| Crystal | Space group | Method | States at Fermi level with spin-orbit coupling [per eV per atom] |
|---|---|---|---|
| orthorhombic YPa2O6 | Immm | r2SCAN | 0.63 |
| tetragonal La2Y2Sn2O | I4/mmm | r2SCAN | 0.32 |
| tetragonal Pd6InSn | P4/mmm | r2SCAN | 0.63 |
| orthorhombic ordered Hf1.5Ti1.5In | Immm | r2SCAN | 0.77 |
| tetragonal Mn2Pt9Ag | P4/mmm | r2SCAN | 0.85 |
| hexagonal Ca3PtSn3Ge2 | P-62m | r2SCAN | 0.33 |
| MoTe2 | Pmn21 | r2SCAN+rVV10 | 0.20 |
| tetragonal ordered Hf0.5Zr2.5In2 | P4/mmm | r2SCAN | 0.71 |